Computed values

When ScV₂O₆ (C2/m, monoclinic) is calculated with r2SCAN, the magnetization M is 0.11 μB/atom.
We ran r2SCAN on Ni and found that its magnetization M is 0.73 μB/atom. Experiment gives Ni (Fm-3m) a saturation moment per atom of 0.606 μB (at absolute zero).
We ran PBEsol+U on a 2D sheet of NpSO₅ (under an in-plane biaxial strain of +2.4%) and found that its magnetization M is 0.14 μB/atom.
When TiMnO₃-II is calculated with PBEsol, the magnetization M is 0.00 μB/atom.
When CuPbF₆ (P3̄, trigonal) is calculated with PBEsol (remark: doubtful), the magnetization M is 0.05 μB/atom.
We ran rVV10 on HfZrVS₆ (Cm, monoclinic) (ferromagnetic order) and found that its magnetization M is 0.11 μB/atom.
When Fe2Ga2Te5 (P-3m1) is calculated with HSE06 (remark: not the ground state), the magnetization M is 0.89 μB/atom.
When CoPd (R-3m) (at 3 GPa) is calculated with PBEsol+SOC, the magnetization M is 1.07 μB/atom. When CoPd (phase not stated) at ambient pressure is measured, the saturation moment per atom is 1.16 μB.
We ran r2SCAN on VPbO₂ (R3̄m, rhombohedral) and found that its magnetization M is 0.46 μB/atom.
We ran r2SCAN on Sr₂Co₂In (Immm, orthorhombic) (ferromagnetic order) and found that its magnetization M is 0.66 μB/atom.
When D019 MoCo₃ ([11̄00] axis strained by -3%, remaining dimensions unchanged) is calculated with r2SCAN, the magnetization M is 0.36 μB/atom.
When RhCo₃Ag (R3m, rhombohedral) is calculated with BEEF-vdW, the magnetization M is 1.19 μB/atom.
When MnMgGe (I4mm) is calculated with PBEsol+SOC, the magnetization M is 0.85 μB/atom.
We ran HSEsol on BaIrSiO6 (P312) and found that its magnetization M is 0.33 μB/atom.
When Pb₂RuBiO₆ (Fm3̄m, cubic) is calculated with r2SCAN+rVV10, the magnetization M is 0.30 μB/atom.
We ran r2SCAN on InGaCuO4 (R3m) and found that its magnetization M is 0.14 μB/atom.
When NdOI (P4/nmm, tetragonal) (in the NdOAt lattice) is calculated with rVV10, the magnetization M is 1.00 μB/atom.
When Cu₄CoSn₂S₇ (C2, monoclinic) is calculated with PBEsol (remark: not the ground state), the magnetization M is 0.21 μB/atom.
We ran PBEsol+SOC on SrNiSb2O6 (R3) and found that its magnetization M is 0.20 μB/atom.
We ran optB86b-vdW+U+SOC on hexagonal Gd₂O₃ and found that its magnetization M is 2.78 μB/atom.
When VMnIrRh (Pmmm, orthorhombic) (+1.5% isotropic strain within the (001) plane) is calculated with optB88-vdW (remark: doubtful), the magnetization M is 0.39 μB/atom.
When MoF3 (Pm-3m) is calculated with HSEsol, the magnetization M is 0.75 μB/atom.
When Fe₂Pd₃Ni₃ (Pmmm, orthorhombic) is calculated with HSE06 (remark: doubtful: it relaxed to a cell whose proportions differ from the given one's by over 8%), the magnetization M is 1.31 μB/atom.
We ran optPBE-vdW on VCo₄Ga₃ (Cmcm, orthorhombic) (pressure: 10 GPa) and found that its magnetization M is 0.25 μB/atom.
When LiSc2OsO6 (P21/c) (+1.5% biaxial strain in the (001) plane) is calculated with PBEsol, the magnetization M is 0.30 μB/atom.
We ran r2SCAN+SOC on YVNi₄ (F4̄3m, cubic) (remark: not the ground state) and found that its magnetization M is 0.43 μB/atom.
We ran MN15-L on Mo₂MnS₂Se₄ (P3m1, trigonal) (remark: not the ground state) and found that its magnetization M is 0.33 μB/atom.
We ran PBEsol on MgMnSn (P4/nmm, tetragonal) (AFM, alternating (100) planes) and found that its magnetization M is 0.00 μB/atom.
When CoIn₄Cu₅ (P3m1, trigonal) is calculated with PBEsol, the magnetization M is 0.13 μB/atom.
When Mg₆MnAs₂ (P6̄2m, hexagonal) ([0001] axis strained by +1.5%, remaining dimensions unchanged) is calculated with LDA, the magnetization M is 0.38 μB/atom.
When MnFe₂Pt₂Pd₅ (P4/mmm, tetragonal) is calculated with PBEsol, the magnetization M is 1.15 μB/atom.
When PuCo₂ (Fd3̄m, cubic) is calculated with r2SCAN, the magnetization M is 2.23 μB/atom.